DFT results

Q: What does DFT (r2SCAN) give for ordered Ta0.5Nb0.5Zn2 (F-43m)?
A: The shear modulus is 102 GPa, the Young's modulus is 253 GPa, the Poisson ratio is 0.24, the density is 10.1 g/cm³, the hydrostatic bulk modulus is 163 GPa and the universal anisotropy index is 0.01.